With r²SCAN, we obtain for an O atom (bonded to 2 In and 1 Ga at 1.83 to 2.18 Å) in amorphous InGaZnO4 of low density (5.24 g/cm³) (defect-free, quenched sample 4) (remark: such values missed their lab check; a learned potential made the glass) an oxygen-17 quadrupolar coupling C_Q of 5.23 MHz and an EFG asymmetry parameter η of 0.06.